Calculations on LiTaO3 [No. 161] (structure type LiNbO3, compressive load ∥ [10-10], other σ_ij = 0) with r2SCAN meta-GGA (remark: not checked against measurements; approximate; only a few wavevectors were tested) yield a true stress at the first instability (an elastic one) of 48.5 GPa and an engineering compressive strain at the first instability of 17.6 %.

With r2SCAN meta-GGA, we obtain for GaN [No. 186] (wurtzite-type, equal biaxial tensile strain parallel to (10-10), out-of-plane lattice parameter optimized) (remark: not checked against measurements; approximate; only a few wavevectors were tested) a true stress at the first instability (an elastic one) of 32.3 GPa and an engineering biaxial strain at the first instability of 12.9 %.